Calculated properties

Task: estimate the r2SCAN with HSE06's shift result for In16.2Sn12.7Zn10.7O60.4 glass (remark: a learned potential made the glass).
Answer: refractive index at 633 nm 2.108

Task: estimate the r2SCAN with HSE06's shift result for Zn25.2In10.4Ge5.2Sn2.6O56.5 glass (remark: a learned potential made the glass).
Answer: refractive index at 633 nm 2.056

Task: estimate the r2SCAN with HSE06's shift result for Zn22.3In17.5Sn3.9O56.3 glass (remark: a learned potential made the glass).
Answer: refractive index at 633 nm 2.124

Task: estimate the r2SCAN with HSE06's shift result for In26.8Ga13.2O60 glass (remark: a learned potential made the glass).
Answer: refractive index at 633 nm 2.074

Task: estimate the r2SCAN with HSE06's shift result for In24.9Zn8Sn7.2O59.8 glass (remark: a learned potential made the glass).
Answer: refractive index at 633 nm 2.140

Task: estimate the r2SCAN with HSE06's shift result for Si:H glass (55 at.% Si and 45 at.% H, density 2.042 g/cm³) (remark: a learned potential made the glass; this method failed a lab check: refractive index).
Answer: refractive index at 633 nm 3.238

Q: What does r2SCAN with HSE06's shift give for SiB0.355C0.161N0.097 glass (density 2.080 g/cm³) (remark: a learned potential made the glass; this method failed a lab check: refractive index)?
A: The refractive index at 633 nm is 3.356.

Task: estimate the r2SCAN with HSE06's shift result for Zn27Sn12.4Al3.4O57.1 glass (remark: a learned potential made the glass).
Answer: refractive index at 633 nm 2.020

Q: What does r2SCAN with HSE06's shift give for Zn36.5Mg13.5O50 glass (remark: a learned potential made the glass)?
A: The refractive index at 633 nm is 1.956.

Task: estimate the r2SCAN with HSE06's shift result for Zn19.6In16.2Hf6.8O57.4 glass (remark: a learned potential made the glass).
Answer: refractive index at 633 nm 2.086

Task: estimate the r2SCAN with HSE06's shift result for Zn21.8Ge12.2In8O58.1 glass (remark: a learned potential made the glass).
Answer: refractive index at 633 nm 1.946

Q: What does r2SCAN with HSE06's shift give for amorphous Ga56In34Sn10 oxide (remark: a learned potential made the glass)?
A: The refractive index at 633 nm is 2.004.

Task: estimate the r2SCAN with HSE06's shift result for Sn24.6In10.5O64.9 glass (remark: a learned potential made the glass).
Answer: refractive index at 633 nm 2.097

Task: estimate the r2SCAN with HSE06's shift result for amorphous Sn60Zn40 oxide (remark: a learned potential made the glass).
Answer: refractive index at 633 nm 2.082

Q: What does r2SCAN with HSE06's shift give for In22Ga9.2Sn7.3O61.5 glass (remark: a learned potential made the glass)?
A: The refractive index at 633 nm is 2.082.

Task: estimate the r2SCAN with HSE06's shift result for amorphous In61Sn39 oxide (remark: a learned potential made the glass).
Answer: refractive index at 633 nm 2.120